Calculated properties

DD-RSH-CAM gives a B_{i} center in BiSbTe3 in P2/m (alloy with ordered site occupancies) (remark: an unsure finite-size correction; a charge may not be stable; a lower state may be missing; spin-orbit coupling matters here, and is left out; this method missed its lab check) a (+/3+) thermodynamic transition level above the valence band edge of 0.16 eV and a (+/3+) thermodynamic transition level below the conduction band edge of 0.31 eV. DD-RSH-CAM predicts that a P_{Mg} center in ordered Mg0.25Zn0.75Se in P-43m (alloy with ordered site occupancies) has a (0/+) thermodynamic transition level above the valence band edge of 2.11 eV, a (0/+) thermodynamic transition level below the conduction band edge of 1.26 eV, a (-/0) thermodynamic transition level above the valence band edge of 2.61 eV and a (-/0) thermodynamic transition level below the conduction band edge of 0.76 eV. DD-r²SCAN gives Cu on Ga's site next to Si on As's site in zinc-blende GaAs in F-43m (in its lowest form at each charge) (remark: the pair may not be bound) a (3-/2-) thermodynamic transition level above the valence band edge of 1.36 eV, a pressure coefficient of ε(-2/-3) − EV of 20 meV/GPa and a pressure coefficient of the depth of the (-2/-3) charge transition level below the conduction band edge of 94 meV/GPa. DFT (r2SCAN) predicts that a Rh_{i} center in monoclinic HfO2 in P21/c (lowest formation energy configuration for each q) (remark: not checked against measurements) has a (+/2+) thermodynamic transition level above the valence band edge of 1.53 eV, a pressure coefficient of ε(+2/+1) − EV of 10 meV/GPa and a pressure coefficient of the depth of the (+2/+1) charge transition level below the conduction band edge of -5 meV/GPa. HISS gives a Ge_{Mg} center in MgO in Fm-3m (overall spin moment 0 μB when the defect charge is +2, 1 μB when it is +1) (remark: one charge is never the lowest (negative U); this method missed its lab check) a (+/2+) thermodynamic transition level above the valence band edge of 5.38 eV and a (+/2+) thermodynamic transition level below the conduction band edge of 2.43 eV. hybrid DFT (HSE06) gives Nb on W's site beside F on S's site in free-standing monolayer 2H-WS2 (remark: such values missed their lab check) a (-/0) thermodynamic transition level above the valence band edge of 2.16 eV, a (-/0) thermodynamic transition level below the conduction band edge of 0.20 eV and an ε(0/-1) vs. vacuum of -3.95 eV. DD-r²SCAN gives a Re_{Ga} center in cubic GaP (overall spin moment 0 μB when the defect charge is 0, 1 μB when it is -1) a (-/0) thermodynamic transition level above the valence band edge of 1.82 eV and a (-/0) thermodynamic transition level below the conduction band edge of 0.53 eV. r²SCAN with HSE06 band edges predicts that a C_{O} center in monoclinic Ga2O3 (4i site, CN = 3 (Ga), mean d = 1.87 Å) (remark: an unsure finite-size correction; the host's gap may be too narrow) has a (4+/6+) thermodynamic transition level above the valence band edge of 1.51 eV and a (4+/6+) thermodynamic transition level below the conduction band edge of 2.69 eV. hybrid DFT (HSE06) gives an Ir_{Al} center in ordered AlSb0.75As0.25 in P-43m (alloy with ordered site occupancies) (remark: spin-orbit coupling matters here, and is left out; less sure for a partly filled d or f shell; a lower state may be missing) a (0/+) thermodynamic transition level above the valence band edge of 0.36 eV, a (0/+) thermodynamic transition level below the conduction band edge of 1.06 eV, a (-/0) thermodynamic transition level above the valence band edge of 1.07 eV and a (-/0) thermodynamic transition level below the conduction band edge of 0.35 eV. r²SCAN with HSE06 band edges + a polaron self-interaction correction gives a Pt_{i} center in cubic perovskite SrTiO3 (remark: a lower state may be missing; spin-orbit coupling matters here, and is left out; less sure for a partly filled d or f shell; the host's gap is unsure) a (+/2+) thermodynamic transition level above the valence band edge of 3.16 eV and a (+/2+) thermodynamic transition level below the conduction band edge of 0.17 eV. DD-RSH-CAM gives a Re_{Al} center in rhombohedral LaAlO3 in R-3c (remark: spin-orbit coupling matters here, and is left out; less sure for a partly filled d or f shell; r2SCAN misplaces the host's 4f levels; the host's gap may be too wide) a (0/+) thermodynamic transition level above the valence band edge of 5.05 eV, a (0/+) thermodynamic transition level below the conduction band edge of 1.37 eV, a (-/0) thermodynamic transition level above the valence band edge of 5.54 eV, a (-/0) thermodynamic transition level below the conduction band edge of 0.88 eV, a (2-/-) thermodynamic transition level above the valence band edge of 5.87 eV and a (2-/-) thermodynamic transition level below the conduction band edge of 0.54 eV. DFT (r2SCAN) predicts that Ga on In's site next to a vacancy of In in bixbyite In2O3 in Ia-3 (in its lowest form at each charge) (remark: its two charges lie on unlike sites or axes; not checked against measurements) has a (3-/-) thermodynamic transition level above the valence band edge of 1.46 eV, a pressure coefficient of ε(-1/-3) − EV of 28 meV/GPa and a pressure coefficient of the depth of the (-1/-3) charge transition level below the conduction band edge of 6 meV/GPa.